Simulation summary

Lu-substituted AlN in the layered hexagonal phase, kept flat, with Lu at 16.7% cation-site occupancy, on a wurtzite-phase (0001) template at -1% epitaxial strain, single quasirandom Al40Lu8N48 supercell by DFT-LDA (remark: not checked against measurements) -> film energy relative to the wurtzite-type film 422.9 meV per formula unit